Simulation summary

formula & symmetry & case & theory & remark & result \\
\hline
LuS3Y(110) slab & Cmcm & 7.1 Å film & GGA-PBEsol & - & valence band maximum below the vacuum level 5.38 eV \\
CGe2Si3 & C222_1 & neutral Ge vacancy (V_Ge) (site 2 of 2), 24-atom cell, from the pure elements & r²SCAN & - & energy of formation 2.41 eV \\
Hf4CuZn & P4/mmm & (110) surface, 4.5 Å film & TM & doubtful: it includes the strain energy of another functional's geometry & surface formation energy 2.22 J m-2 \\
MgBeZn2O4 & I-42m & (100) surface, 8.8 Å film & BEEF-vdW & doubtful: it includes the strain energy of another functional's geometry & surface formation energy 2.61 J m-2 \\
BaCaNi2Si2 & P4mm & K replacing Ba (K_Ba), 1 in 4 & r²SCAN+SOC & - & mean density of states in a window of roughly ±0.4 eV centred on E_F 0.663 states/eV per atom \\
Ca2Sb3Sr3 & P6_3/mcm & Ba replacing Ca (Ba_Ca), 1 in 8 & r²SCAN & - & mean density of states in a window of roughly ±0.4 eV centred on E_F 0.284 states/eV per atom \\
Zr3Ni4Ge2Si2 & C2/m & - & HSE & - & mean density of states in a window of roughly ±0.4 eV centred on E_F 0.276 states/eV per atom \\
GaO5SrTa(110) slab & C2/c & 10.4 Å film & N12-SX & - & electron affinity χ 1.39 eV \\
Mo2PtC & P-3m1 & - & PET-OMAD-S (machine-learned potential) & - & single-crystal elastic constant C44 146.1 GPa; polycrystalline Poisson's ratio ν (Hill average) 0.304; longitudinal acoustic velocity (polycrystalline average) 5.761 km s⁻¹; polycrystalline shear wave velocity 3.054 km s⁻¹; elastic Debye temperature θ_D 434.6 K \\
GeOsSc & P-62m & - & HSEsol & - & mean density of states in a window of roughly ±0.2 eV centred on E_F 0.136 states/eV per atom \\
Al5GaSb6 & R3 & Cd replacing Ga (Cd_Ga), 1 in 4 & PET-OMAD-S (machine-learned potential) & - & ΔE_sub 0.57 eV \\
AgCl6CrTl2 & C2/m & - & PET-OMat-S (machine-learned potential) & - & lowest optical phonon frequency at Γ (imaginary shown as negative) 21.39 cm⁻¹ \\
HfIn2Se3 & P2_1/m & neutral Hf self-interstitial (Hf_i), 48-atom cell, from the pure elements & rVV10 & - & energy of formation 1.52 eV \\
CrHfN3Nb & C2/m & - & HSE & not the ground state; doubtful & formation energy from the elements -1.17 eV/atom \\
NZnZr2 & P6_3/mmc & - & HSE & - & mean density of states in a window of roughly ±0.4 eV centred on E_F 0.322 states/eV per atom \\
La2Rh2Zn & C2/c & - & optB88-vdW & doubtful: it includes the strain energy of another functional's geometry & formation energy from the elements -0.71 eV/atom \\
Ta2WCo9 & P-3m1 & (0001) surface, 18.6 Å film & HSE & - & mean density of states in a window of roughly ±0.2 eV centred on E_F 0.440 states/eV per atom \\
In4RhSc5 & P4/mmm & - & r²SCAN & doubtful & mean density of states in a window of roughly ±0.2 eV centred on E_F 0.503 states/eV per atom; spin polarization P close to the Fermi level 29.67 % \\
Au2Ge2La & P4/nmm & neutral Au vacancy (V_Au) (4-fold site), 30-atom cell & r²SCAN & - & mean radial shift ⟨Δr⟩ of the defect's first neighbours (negative if inward) -0.033 Å; maximum atomic displacement in the host lattice 0.107 Å \\
Ta2GaC MAX phase & P63/mmc & Sn substituting for Ga, 1 in 8 & r²SCAN & - & mean density of states in a window of roughly ±0.4 eV centred on E_F 0.352 states/eV per atom \\
AuIn8La2 & P4/mmm & Pt replacing Au (Pt_Au), 1 in 4 & HSE & - & ΔE_sub -1.34 eV \\
argutite (GeO2) & - & Ta replacing Ge (Ta_Ge), 1 in 16 & HSE & doubtful & ΔE_sub -1.63 eV \\
AlFeIrNb & F-43m & neutral Nb vacancy (V_Nb), 32-atom cell, from the pure elements & LDA & - & energy of formation 1.99 eV \\
V3Ga2 & - & (100) film, about 10 Å thick, with In for the outermost Ga & HISS & - & electron work function 4.43 eV \\
CaCu2O3 & Pmmn & - & r²SCAN+D3(BJ) & - & mean density of states in a window of roughly ±0.4 eV centred on E_F 0.279 states/eV per atom \\
TaW3Se7Te & P3m1 & Mo substituting for W (site 1 of 3), 8.33% Mo & r²SCAN & - & spin polarization P close to the Fermi level -3.27 %; total spin magnetic moment of the cell 3.333 Bohr magnetons; maximum spin magnetic moment on a single atom 0.403 Bohr magnetons \\
Cl5FMoNa2 & Cm & - & r²SCAN & - & net magnetic moment μ 0.22 μ_B/atom \\
Ag4As3SbSr2 & C222 & Sn replacing As (Sn_As) (8-fold site), 1 in 9 & HSE & - & ΔE_sub 0.03 eV \\
C3Si5 & P3m1 & neutral C self-interstitial (C_i), 32-atom cell & LDA & - & mean density of states in a window of roughly ±0.4 eV centred on E_F 0.141 states/eV per atom \\
O8Sn3Sr2(110) slab & C2/m & 11.1 Å film & HISS & - & electron affinity χ 2.66 eV \\
EuO6Ta2 & P4/mmm & neutral O vacancy (V_O) (6-fold site), 36-atom cell, from the pure elements & MACE-MPA-0 (machine-learned potential) & - & energy of formation 5.39 eV \\
AgCu2GaS4 & Pmn2_1 & neutral Cu vacancy (V_Cu), 32-atom cell, from the pure elements & HSE & doubtful: it includes the strain energy of another functional's geometry & energy of formation 2.55 eV \\